compound; space group; system; method; result
YSc2As3; I4/mmm; -; WC; theoretical E_g 0.0 eV
potassium praseodymium sulfide (KPrS₂); R3̄m; (0001) in-plane biaxial strain of +1.6%; DFT-PBEsol; out-of-plane strain normal to (0001) -1.331 %
ruthenium tetroxide; C2/c; under 6 GPa; rev-vdW-DF2; atomic volume 12 Å³/atom
C₃H₅N₅; P2₁/c; under 1 GPa; HSE06+D3(BJ); softest optical mode frequency at q = 0 (negative if unstable) 33.97 cm-1